{"compound": "L12 TaRh3", "system": "vanadium-for-rhodium substitution, 1 of 24 replaced", "method": "PBEsol", "substitution energy [eV]": 0.74}
{"compound": "Rh2CoAl3", "space_group": "#123", "method": "LDA (VWN)", "net magnetic moment μ [μB/atom]": 0.00}
{"compound": "Mo4Cr3WMn4Al4", "space_group": "#215", "method": "LDA", "net magnetic moment μ [μB/atom]": 0.38}
{"compound": "ordered ScSe0.8S0.2", "space_group": "#87", "system": "Te_Se center, 1 of 12 replaced", "method": "vdW-DF2", "density of electronic states g(E) within roughly 0.4 eV on either side of the Fermi level [states/eV per atom]": 0.576}
{"compound": "LaAuSTe", "space_group": "#166", "system": "ultrathin sheet, layer count 1", "method": "rVV10", "density of electronic states g(E) within roughly 0.2 eV on either side of the Fermi level [states/eV per atom]": 0.036}
{"compound": "MgCdS2", "space_group": "P-4m2", "method": "PBEsol0", "calculated band-gap energy [eV]": 3.78}
{"compound": "BaAgZn2", "space_group": "#160", "method": "LDA", "remark": "doubtful: it includes the strain energy of another functional's geometry", "formation energy per atom [eV/atom]": -0.17}
{"compound": "SrAg6Zn6", "space_group": "#12", "system": "Ag_i^{×} center, 26-atom host supercell", "method": "r2SCAN", "density of electronic states g(E) within roughly 0.4 eV on either side of the Fermi level [states/eV per atom]": 0.294}
{"compound": "hexagonal ZrO", "space_group": "P-62m", "system": "P substituting for O, 1 in 18", "method": "LDA", "remark": "doubtful: it includes the strain energy of another functional's geometry", "substitution energy [eV]": 5.73}
{"compound": "Zr4TiNbN6", "space_group": "#156", "system": "O_N center (site 2 of 6), 1 of 24 replaced", "method": "optPBE-vdW", "remark": "doubtful: the cells may differ in a second way, such as a distortion that only some of them made, so their differences needn't come from the stated change", "density of electronic states g(E) within roughly 0.4 eV on either side of the Fermi level [states/eV per atom]": 0.376}
{"compound": "(110)-oriented V4CrMn surface", "space_group": "#123", "system": "film thickness 6.1 Å", "method": "LDA", "workfunction [eV]": 4.61}
{"compound": "Nb2TiC3", "space_group": "C2/m", "system": "(010) surface, 9.3 Å film", "method": "HSE06", "workfunction [eV]": 3.80}
{"compound": "rutile manganese dioxide", "system": "O_i^{×} center, Mn-rich environment, 24 atoms per supercell", "method": "MS-PBEl", "remark": "doubtful: it includes the strain energy of another functional's geometry", "formation energy E_f [eV]": 8.74}
{"compound": "ThZr2O6", "space_group": "#12", "method": "PBEsol", "formation energy per atom [eV/atom]": -3.59}
{"compound": "Fe4Co5Ni7", "space_group": "#10", "system": "Fe_Ni^{×} center (site 4 of 4), 32-atom cell, chemical potentials of the pure elements", "method": "PBEsol", "formation energy E_f [eV]": 0.28}
{"compound": "Ca2Ir4ZnGe3", "space_group": "#21", "system": "Ga_Ge center (5-fold site), 1 of 9 replaced", "method": "r2SCAN", "substitution energy [eV]": 0.21}
{"compound": "Ba2Al", "space_group": "I4/mmm", "system": "Pb substituting for Al, 1 in 9", "method": "r2SCAN", "density of electronic states g(E) within roughly 0.4 eV on either side of the Fermi level [states/eV per atom]": 0.830}
{"compound": "BaNiCu2", "space_group": "R-3m", "system": "(11-20) surface, 4.2 Å film", "method": "BLYP", "workfunction [eV]": 2.45}
{"compound": "FeCoAs", "space_group": "#157", "system": "Rh_Co center, 1 of 9 replaced", "method": "r2SCAN", "cell length a [Å]": 6.066, "lattice parameter c [Å]": 3.588, "⟨d⟩ from the doped site to its 12 NNs [Å]": 2.658, "lattice volume change on a per-atom basis [%]": 1.638}
{"compound": "BaMnS2O8", "space_group": "#148", "system": "Mn_i^{×} center, 36-atom cell, chemical potentials of the pure elements", "method": "r²SCAN+rVV10", "remark": "doubtful: it includes the strain energy of another functional's geometry", "formation energy E_f [eV]": 2.50}
{"compound": "V3Cr2Ru", "space_group": "P4/mmm", "system": "(101) surface, 8.3 Å film", "method": "HSEsol", "density of electronic states g(E) within roughly 0.2 eV on either side of the Fermi level [states/eV per atom]": 0.475}
{"compound": "Pb5SSe3Te", "space_group": "Cm", "system": "(010) surface, 8.7 Å film", "method": "HISS", "ionization potential [eV]": 5.23}
{"compound": "hexalithium uranate (Li6UO6)", "space_group": "#166", "system": "(10-11)-oriented surface, film thickness 10.3 Å", "method": "r²SCAN+SOC", "calculated direct band gap [eV]": 2.098}
{"compound": "Sc6SbS4", "space_group": "#11", "system": "Bi_Sb center, 1 of 4 replaced", "method": "r2SCAN", "density of electronic states g(E) within roughly 0.4 eV on either side of the Fermi level [states/eV per atom]": 0.583}